DFT results

Zn4CdS5 (P3m1, no. 156) / DFT-r2SCAN / hole effective mass (harmonic mean over directions): 0.676 mₑ